Calculated properties

Q: What does r2SCAN+U shifted to the HSE06 gap give for MnBa3Sb2O9 (space group C2/c)?
A: The RI (long-wavelength limit) is 1.96, the optical permittivity ε_opt is 3.84, the real refractive index (589 nm) is 2.00, the zero-frequency electronic birefringence Δn(0) is 0.013, the Δn(589 nm) is 0.015 and the Abbe number is 30.

Q: What does r2SCAN+rVV10 give for TiAgCsCl6 (space group P312)?
A: The mean Bader effective charge Q_B of Cs is 0.90 e, the mean Bader effective charge Q_B of Ag is 0.66 e, the mean Bader effective charge Q_B of Ti is 2.12 e and the mean Bader effective charge Q_B of Cl is -0.61 e.

Q: What does DFT (r2SCAN) give for CrMnCo2 (space group P4/mmm)?
A: The mean atomic volume is 11 A^3/atom.

Q: What does DFT (r2SCAN) give for MnLaBaS4 (space group Cmcm)?
A: The density is 4.59 g/cc.